Computed values

The Sn-Na pair (Sn_Si–Na_i) in alpha-quartz silicon dioxide (space group P3221) (charge 0, spin 1/2, about C1 symmetry, nucleus: Na with 6 O at 2.19 to 2.42 Å, part of the defect, 2.89 Å from the atom with the most spin) was studied in PBEsol on HSE06 geometries (remark: the isotropic part lacks core polarization), where its isotropic part of the sodium-23 hyperfine tensor equals 2.28 MHz and its anisotropic ²³Na hyperfine constant b (A∥ = a + 2b) equals 0.36 MHz.

Within PBEsol on HSE06 geometries, Ga on Mg's site next to Na on Mg's site in MgO (space group Fm-3m) (charge -1, spin 1/2, about C2v symmetry, nucleus: Na with 6 O at 2.21 to 2.23 Å, part of the defect, 2.89 Å from the atom with the most spin) (remark: this charge is never the stable one; the isotropic part lacks core polarization) is found to have an isotropic part of the sodium-23 hyperfine tensor of 4.71 MHz and an anisotropic ²³Na hyperfine constant b (A∥ = a + 2b) of 0.36 MHz.